Computed values

- YTlGeBr$_{6}$, thin (11-20)-oriented layer, about 14 Å thick (on the ordered crystal's own axes): DFT-LDA conduction band minimum below the vacuum level 3.54 eV
- ScAsTe (P4/nmm), (100) surface, 3.9 Å film: DFT-LDA conduction band minimum below the vacuum level 5.12 eV
- (010) monoclinic GaAlS$_{2}$Se surface (No. 8), 11.2 Å film: r²SCAN conduction band minimum below the vacuum level 3.97 eV
- Rb2TlBr3 (Immm), (010) surface, 10.1 Å film: r²SCAN conduction band minimum below the vacuum level 1.47 eV